DFT results

Q: What does LDA give for tetragonal gallium aluminum arsenide Ga4AlAs5 (I-4)?
A: The calculated minimum vertical band gap is 0.628 eV.
Measurements on Al0.2Ga0.8As (alloy, F-43m) find a band gap of 1.7 eV (film, host layers of quantum well solar cell).

Task: estimate the r²SCAN result for tetragonal Ti-Nb-Pd compound TiNbPd2 (P4/mmm) (remark: without LO-TO splitting).
Answer: ω_max(Γ) 264 cm-1

Q: What does PBEsol give for rhombohedral iridium platinum nickel silicide IrPtNiSi3 (R3m) (on the lattice of CoPtNiSi3)?
A: The softest optical mode frequency at q = 0 (negative if unstable) is 86.32 cm-1.

Task: estimate the PBEsol result for orthorhombic Rh-Pt-Cu-Al compound Rh2PtCuAl4 (C222).
Answer: K0 185 GPa